Computed values

Q: What does ωB97M-V//ωB97X-D3(BJ) give for gaseous InOCl (name: chlorooxoindium)?
A: The O 2p share of the extra electron's orbital in the relaxed anion is 81 %, the In 5s share of the extra electron's orbital in the relaxed anion is 9 % and the root-mean-square radius of the extra electron's orbital in the relaxed anion is 1.6 Å.